Simulation summary

DFT (LDA) run on polar orthorhombic (Pca21) ZrO2 with N on 3.12% of the anion sites and compensating vacancies on 1.56% of the O sites, clamped to the polar phase's (111) plane at 0% biaxial strain, in its own lowest orientation, Zr32O61N2 cell (remark: not checked against measurements) finished: shortest edge of the pseudocubic cell = 5.028 Å, middle edge of the pseudocubic cell = 5.045 Å, longest edge of the pseudocubic cell = 5.208 Å
HISS run on one Cl atom replacing one O atom in a-InGaZnO4 at a reduced density of 5.53 g/cm³, on the site of a host O formerly bound to In (2.14 Å), In (2.18 Å), In (2.25 Å) and In (2.26 Å) (remark: a learned potential made the glass; not checked against measurements; one site in one model; one of its charges may have a lower form; the ion has left its site, so it's more like an interstitial near a neutral vacancy) finished: transition level below conduction band (+1/-1) = -0.42 eV
r²SCAN+rVV10 run on pristine anatase TiO2(101), surface Ti atom (bonded to 5 O, and to O of the adsorbate; 0.8 Å below the adsorbate-free surface's top heavy atom) beside intact adsorbed O3, θ = 0.86 nm⁻² finished: shortest bond length Ti-O = 1.82 Å, longest bond length Ti-O = 2.04 Å, bond length Ti-O (to the adsorbate) = 2.33 Å
DFT-r2SCAN run on interstitial O in amorphous In-Ga-Zn-O with an In:Ga:Zn atomic ratio of 1:4:1, site where the defect resides as a peroxide in charge state 0, first O coordinated by Ga (1.92, 1.95 Å), second O by Ga (2.03 Å) and Zn (2.06 Å), Fermi level at the conduction band minimum, relative to ½O2 (remark: a learned potential made the glass; not checked against measurements, and a related check on crystals missed; a single hole may be bound too weakly; one site in one model; includes a lasting rearrangement of the glass) finished: formation energy (charge -1) = -0.13 eV
r²SCAN-D4//ωB97X-D3(BJ) run on gas-phase oxidative addition Ir(EtCp) + HBr → IrH(EtCp)Br (remark: the same calculation in ωB97M-V missed its lab check on transition metals' reaction enthalpies; strong spin-orbit coupling is left out) finished: reaction enthalpy at 298 K = -374.0 kJ/mol
TASK on r²SCAN+rVV10 geometries run on wurtzite AlN(0001) capacitor with Ru(0001) electrodes under short-circuit boundary conditions, 8 cation planes thick, hcp Ru strained to fit the film, abrupt single-domain model, with 1/3 N added for each outermost cation at its top interface, polarized toward the top interface (remark: not checked against measurements) finished: out-of-plane electric field in the film (negative if it opposes the polarization) = -1.0 MV/cm
DFT-r2SCAN run on N vacancy with added 2 F near the interface of pseudomorphic Al0.25Ga0.75N on GaN(0001), 1.6 Å deep in GaN, interface 1, Ga-face (0001) GaN/Al0.25Ga0.75N (remark: one site in one model; shallow levels aren't counted) finished: stable charge across the gap of GaN = 1 e
r²SCAN on r²SCAN+rVV10 geometries run on hydroxylated monoclinic HfO2(-111), with 2.3 terminal OH, 2.3 bridging OH and 2.3 H2O per nm², reacted Zr(NMe2)4 (turned into C8H26N4Zr (with H2 from the slab, on O)), coverage 0.76 per nm² (remark: other products may be lower) finished: shift of the vacuum level by the adsorbate (relative to the adsorbate-free surface) = -1.35 eV
DFT-r2SCAN run on ordered In0.25Al0.75P (P-43m), cobalt at the aluminum position, ordered alloy finished: distance from the Co atom to its nearest neighbour, P (charge +1) = 2.22 Å, displacement of the Co atom from the lattice site (charge +1) = 0.01 Å, distance from the Co atom to its nearest neighbour, P (charge -1) = 2.33 Å, displacement of the Co atom from the lattice site (charge -1) = 0.00 Å
DFT-r2SCAN run on zinc-blende cadmium telluride, ruthenium at the cadmium position, spin magnetic moments of 4 and 3 μB in charge states 0 and -1, respectively (remark: such barriers missed their lab check, and real ones can be far lower) finished: classical capture barrier from the configuration-coordinate curves (electron capture at charge 0) = 0.04 eV, Marcus capture barrier (electron capture at charge 0) = 0.04 eV, classical capture barrier from the configuration-coordinate curves (hole capture at charge -1) = 1.38 eV, Marcus capture barrier (hole capture at charge -1) = 1.23 eV
r²SCAN on r²SCAN+rVV10 geometries run on bare (110) face of GaAs, intact adsorbed AlMe3, θ = 0.74 nm⁻² finished: shift of the vacuum level by the adsorbate (relative to the adsorbate-free surface) = -0.25 eV
r²SCAN on HSE06 geometries run on monoclinic zirconia, defect pair of an oxygen vacancy defect and titanium at the zirconium position, charge +1, spin 1/2, on the O site with 3 Zr at a mean 2.09 Å, about C1 symmetry, nucleus: O with 1 Ti at 1.95 Å and 2 Zr at 2.11 to 2.17 Å, 1.95 Å from the atom with the most spin finished: net spin on the atom (in its Voronoi cell) = -0.003 electrons
DFT (LDA) run on zinc blende GaN with Be on 16.7% of the cation sites and Si on 16.7% of the cation sites, stress-free, one quasi-random Ga32Be8Si8N48 cell (remark: not checked against measurements) finished: lattice constant a = 4.319 Å
DFT-r2SCAN run on Pt segregated at the Σ5 (210)[001] symmetric tilt grain boundary in fcc Ir, solute on the Ir site 1.8 Å away from the interface plane, boundary area of 0.83 nm² per solute atom (remark: this method missed its lab check) finished: segregation energy from a substitutional site in bulk Ir (negative if bound) = -0.22 eV
ωB97M-V/C-PCM//B3LYP-D4 run on reaction of HCl with AlCl2(NH2)(H2O) in water to give NH3 and AlCl3(H2O), undissociated solutes at 1 mol L⁻¹ in pure water, no explicit solvent molecules (remark: checked against only a few measurements) finished: Gibbs energy of reaction at 25 °C = 15.6 kJ/mol
transition-state theory on PBEsol with r²SCAN+rVV10's prefactor run on a single Os adatom on bare α-Al2O3(0001) (remark: the same calculation in r2SCAN+rVV10 missed its lab check on barriers) finished: rate per path of hopping in the easiest direction (25 °C) = 7300 s⁻¹, rate per path of hopping in the easiest direction (100 °C) = 390000 s⁻¹, rate per path of hopping in the easiest direction (250 °C) = 3.6e+07 s⁻¹, rate per path of hopping in the easiest direction (400 °C) = 4.5e+08 s⁻¹
r²SCAN on HSE06 geometries run on 4H-silicon carbide (P6_3mc), defect pair of vanadium at the silicon position and a carbon-on-silicon antisite defect, 4H polytype, charge 0, spin 1/2, on the quasi-cubic site of Si and the quasi-cubic site of Si, about C1 symmetry, nucleus: Si with 4 C at 1.87 to 1.89 Å, 3.15 Å from the atom with the most spin (remark: the isotropic part lacks core polarization) finished: isotropic ²⁹Si hyperfine coupling a = -30.4 MHz, axial ²⁹Si hyperfine coupling b (A∥ = a + 2b) = -2.09 MHz
DFT-r2SCAN run on amorphous In-Zn oxide (In:Zn = 1:2), Zn atom (bonded to 4 O; 3.81 Å from the defect) at an O vacancy (charge 0; the missing O was bonded to 4 Zn; nearest metals Zn at 1.4 Å, Zn at 1.6 Å, Zn at 1.7 Å, Zn at 2.3 Å and Zn at 3.1 Å) (remark: not checked against measurements; a learned potential made the glass; with the core hole its sign may differ) finished: initial-state Zn 1s binding-energy shift (relative to its element's mean in the defect-free film) = 0.03 eV, initial-state Zn 1s binding-energy shift (relative to the same atom without the defect) = 0.00 eV
optB86b-vdW run on bilayer of SnSSe (Se-Sn-S from the bottom) on GaSe midway between AbbA BaC and AbbA CbA stacking, stacking written from the bottom layer up, anion sites capitalized, lattice mismatch fully accommodated by strain (remark: not checked against measurements; sensitive to the choice of valence shells) finished: energy relative to AbbA BaC stacking = 14.02 meV per unit cell, interlayer spacing between the facing atomic planes = 3.262 Å
r²SCAN on HSE06 geometries run on ZrSiO4 (I41/amd), P on Si's site next to interstitial H, charge -1, spin 1/2, about C1 symmetry, nucleus: O with 1 Si at 1.61 Å and 2 Zr at 2.20 to 2.22 Å, 2.22 Å from the atom with the most spin (remark: this charge is never the stable one; in a test radical the isotropic part was over 25% off the all-electron value) finished: isotropic ¹⁷O hyperfine coupling a = 2.00 MHz, axial ¹⁷O hyperfine coupling b (A∥ = a + 2b) = -0.86 MHz
PBEsol on HSE06 geometries run on 4H-SiC slab with SiO2-covered polar surfaces, interstitial H (charge 0; spin moment 1 μB; 1.2 Å into the amorphous SiO2 from the interface at the Si face (0001) of 4H-SiC; nearest its centre are H at 0.0 Å, C at 1.1 Å and H at 1.8 Å) in a stack (remark: atoms' shifts narrowly missed their lab check; one small model of the interface) finished: initial-state C 1s binding-energy shift caused by the defect (one atom 1.1 Å from the defect's centre) = -0.71 eV, initial-state Si 2p binding-energy shift caused by the defect (one atom 2.5 Å from the defect's centre, the lower in value of 2 sorts there) = -0.05 eV, initial-state Si 2p binding-energy shift caused by the defect (one atom 2.5 Å from the defect's centre, the higher in value of 2 sorts there) = 0.02 eV, initial-state Si 2p binding-energy shift caused by the defect (one atom 2.7 Å from the defect's centre) = -0.33 eV, initial-state O 1s binding-energy shift caused by the defect (one atom 2.8 Å from the defect's centre) = -0.03 eV, initial-state C 1s binding-energy shift caused by the defect (one atom 2.8 Å from the defect's centre) = 0.69 eV
r²SCAN + T-matrix and Boltzmann transport run on wurtzite zinc oxide (P6_3mc), carbon at the oxygen position, q = +4, C relaxed into a vacancy–C_i-like complex, phonon–electron scattering omitted, n_def = 1 × 10^20 cm^-3 (remark: this method missed its lab check on dopants that give free carriers; the defect's scattering is probably a little low; the longest shear waves are probably too slow; rough, as an atom is too loosely held to be harmonic) finished: mean phonon-defect scattering rate (0.5 THz) = 46 ns⁻¹, mean phonon-defect scattering rate (1 THz) = 240 ns⁻¹
LC-ωPBE-D3(BJ)/SMD//B3LYP-D4 run on Si(OH)F2–OSi(OH)3 + H3O⁺(aq) (Si–O acid hydrolysis, SiO2 cluster model), 1 M etchant, 3 more waters treated explicitly, associative channel (remark: this method missed its lab check; in ωB97M-V/SMD it lies below a neighboring minimum, so is no barrier from that side; probably too high, as the hydronium must stay beside the bond) finished: Gibbs energy of the third transition state relative to the separated reactants (H transfer, 25 °C) = 68.9 kJ/mol
DFT (LDA) run on zinc blende GaN co-doped with 4.17% Be and 4.17% Sn on the cation sites, fully relaxed, single Ga44Be2Sn2N48 SQS (remark: not checked against measurements) finished: lattice constant a = 4.456 Å
r²SCAN + Landauer transport run on Mn substituted on the Sc site at the Al3Sc (L1₂) Σ11 (113)[1-10] symmetric tilt boundary, 0.9 solutes per nm² of boundary (remark: this method missed its lab check on pure metals' clean boundaries; what a magnetic solute adds depends strongly on the functional; may not be converged) finished: specific resistance added to the clean boundary's = -0.050 fΩ m², specific resistance = 1.69 fΩ m², mean electron reflection probability = 49.1 %, Landauer conductance per area = 0.2909 ×10¹⁵ S/m²
ωB97X-D3(BJ) run on association complex formed by HfH2(CH3O)2 and AlH3 in the gas phase before they exchange ligands to yield HfH3(CH3O) and AlH2(CH3O), in the singlet electronic state finished: Hf-O distance (bond that the reaction breaks) = 1.90 Å, Hf-O Mayer bond order (bond that the reaction breaks) = 1.10, Al-H distance (bond that the reaction breaks) = 1.69 Å, Al-H Mayer bond order (bond that the reaction breaks) = 0.55, Hf-H distance (bond that the reaction forms) = 2.05 Å, Hf-H Mayer bond order (bond that the reaction forms) = 0.40
DFT-r2SCAN run on wurtzite gallium nitride (P6_3mc), defect pair of arsenic at the nitrogen position and arsenic at the nitrogen position, spin magnetic moments of 1 and 0 μB in charge states +1 and 0, respectively (remark: such values missed their lab check) finished: emission width at 0 K (electron capture at charge +1) = 0.36 eV
DFT-r2SCAN run on a-In–Ga–Zn–O with cation ratio In:Ga:Zn = 1:3:2, O atom (bonded to 2 In and 1 Ga; 3.02 Å from the defect) at an O vacancy (charge +2; the missing O was bonded to 1 In and 2 Ga; nearest metals In at 2.2 Å, Ga at 2.4 Å, Ga at 2.8 Å, Ga at 2.9 Å and Zn at 3.0 Å) (remark: such values missed their lab check; a learned potential made the glass) finished: quadrupole coupling C_Q of ¹⁷O = 4.57 MHz, field-gradient asymmetry η = 0.69
TASK run on N on O's site near the interface of amorphous Al2O3 on β-Ga2O3(-201), 1.1 Å into β-Ga2O3 from interface 1 (remark: one site in one model; the same calculation in HSE06 missed its lab check) finished: transition level above valence band of β-Ga2O3 (+1/0) = 0.13 eV, transition level above valence band of β-Ga2O3 (0/-1) = 2.24 eV
DFT-r2SCAN run on added carbon atom in amorphous Ta50Si20N30, one cell, most favorable site, Ta–2.06/2.09/2.23/2.31/2.36/2.44 Å (remark: a most stable site has a host atom moved to another place, and a lower one may have been missed; a learned potential made the glass) finished: Bader charge of C = -1.84 e, rough partial volume of C = 1.3 Å³, largest displacement of a host atom (one of N) = 2.14 Å
r²SCAN ΔSCF on r²SCAN+rVV10 geometries run on bare Ru(0001), C atom (bonded to 3 H and O; one of 3 alike) of intact adsorbed Si(nPr)(OMe)3, coverage 0.63 per nm² (remark: its lab check passed, but had no case like this) finished: core-level C 1s binding energy (from the Fermi level, calibrated to one measured line) = 286.45 eV
DFT-PBEsol run on Σ3 (111)[1-10] symmetric tilt grain-boundary diffusion of the substitutional S–vacancy pair, vacancy on Al sites, in CsCl-type IrAl (remark: not checked against measurements) finished: migration barrier in the easiest direction minus the bulk's, plus the segregation energy = -0.68 eV